Crystal, Case, Theory, Remark, Result
O vacancy decorated with 2 F atoms near the amorphous SiO₂/amorphous InGaZnO₄ interface, "d_int = 0.8 Å (in a-InGaZnO₄, from interface #1)", HSE06, one site in one model, net spin moment (charge state 0) 0.00 μB
Si vacancy close to the Si(001)/SiO₂ interface in model no. 3, "8.8 Å into Si from interface 2, 4-fold Si-coordinated site", HSE06, one site in one model, "net spin moment (charge state +2) 0.00 μB; shortest distance across the vacancy, Si-Si (charge state +2) 3.10 Å"
Si dangling bond with three O neighbors and an added F atom near the polar 4H-SiC/SiO₂ interface, "4.6 Å deep in amorphous SiO₂ measured from interface 1, SiO₂ on the (0001) Si face of 4H-SiC", HSE06, one site in one model, "net spin moment (charge state 0) 0.00 μB; length of the F atom's shortest bond, to Si (charge state 0) 1.568 Å; intrinsic atomic orbital (IAO) charge of the F atom (charge state 0) -0.53 e"
O vacancy decorated with 2 F atoms near the amorphous Al₂O₃/amorphous In₃GaZn₂O₈ interface, "d_int = 0.4 Å (in a-In₃GaZn₂O₈, from interface #1)", HSE06, one site in one model, net spin moment (charge state 0) 0.00 μB
interstitial H near the interface of monoclinic HfO2(001) on amorphous SiO2, "0.6 Å into the monoclinic HfO2 from interface 2, bonded to 1 O at charge +2, bonded to 1 Hf + 1 Si at charge -1", HSE06, one site in one model; its depth differs with its charge, "net spin moment (charge state +1) 0.00 μB; length of the H atom's shortest bond, to O (charge state +1) 1.03 Å; intrinsic atomic orbital (IAO) charge of the H atom (charge state +1) 0.37 e"
Zn on Hf's site near the interface of amorphous HfO2 on amorphous InGaZn4O7, "1.0 Å into the amorphous HfO2 from interface 1, at a site bonded to 5 O", HSE06, one site in one model, "net spin moment (charge state -2) 0.00 μB; length of the Zn atom's shortest bond, to O (charge state -2) 1.938 Å; intrinsic atomic orbital (IAO) charge of the Zn atom (charge state -2) 1.49 e"
an O vacancy with added N near the interface of amorphous Al2O3 on amorphous InGaZnO4, 5.1 Å into the amorphous Al2O3 from interface 2, HSE06, one site in one model, "net spin moment (charge state 0) 1 μB; length of the N atom's shortest bond, to Al (charge state 0) 1.793 Å; intrinsic atomic orbital (IAO) charge of the N atom (charge state 0) -0.78 e; largest Hirshfeld spin of one atom, on N (charge state 0) 0.72 μB"
interstitial Se inside the layer in free-standing monolayer WSe2 (2H) under 2% biaxial compression, -, HSE06, "the same atoms are lower as another defect; such sites, shapes and spins missed their lab check", net spin moment (charge +2) 0.0 μB; net spin moment (charge +1) 1 μB; net spin moment (charge -2) 2 μB
Ni interstitial impurity inside a free-standing octahedral (1T) PtSe₂ monolayer, -, HSE06, "such sites, shapes and spins missed their lab check", "net spin moment (charge +1) 3 μB; distance from the Ni atom to its nearest neighbour, Se (charge +1) 2.39 Å; Bader charge of the Ni atom (charge +1) 0.74 e; net spin moment (charge 0) 2 μB; distance from the Ni atom to its nearest neighbour, Se (charge 0) 2.39 Å; Bader charge of the Ni atom (charge 0) 0.73 e"
an O vacancy with added 2 F near the interface of amorphous Al2O3 on bixbyite In2O3(001), 0.0 Å into the bixbyite In2O3 from interface 1, HSE06, one site in one model, net spin moment (charge state 0) 0.00 μB
"As dangling bond (backed by one As, one Ga and one In) with O in place of the As near the interface of Al2O3 on As-terminated In0.5Ga0.5As(001)", "top interface Al₂O₃/In₀.₅Ga₀.₅As(001) with As termination, no. 1, 0.9 Å on the In₀.₅Ga₀.₅As side", HSE06, one site in one model, "net spin moment (charge state +1) 1 μB; length of the O atom's shortest bond, to As (charge state +1) 1.74 Å; intrinsic atomic orbital (IAO) charge of the O atom (charge state +1) -0.79 e; largest Hirshfeld spin of one atom, on As (charge state +1) 0.54 μB"
interstitial hydrogen near the interfaces of a HfO₂/SiO₂ bilayer dielectric on Si(001), "0.2 Å from interface 1 into the Si, upper Si(001)–SiO₂ interface, q = +1: bonded to 2 Si, q = -1: bonded to 1 Si", HSE06, one site in one model, "net spin moment (charge state -1) 0.00 μB; length of the H atom's shortest bond, to Si (charge state -1) 1.552 Å; intrinsic atomic orbital (IAO) charge of the H atom (charge state -1) -0.23 e"
interstitial H near the interface of amorphous Al2O3 on amorphous InGa3Zn2O8, "3.0 Å into the amorphous InGa3Zn2O8 from interface 2, bonded to 1 O at charge +1, bonded to 1 Ga + 1 In at charge -1", HSE06, one site in one model, "net spin moment (charge state 0) 1 μB; length of the H atom's shortest bond, to Ga (charge state 0) 1.536 Å; intrinsic atomic orbital (IAO) charge of the H atom (charge state 0) -0.19 e; largest Hirshfeld spin of one atom, on O (charge state 0) 0.52 μB"
single H atom on freestanding pristine hexagonal 2L-SiO₂, in the landing configuration, RPBE-D3(0) on r2SCAN+rVV10 geometries, -, net spin moment 1 μB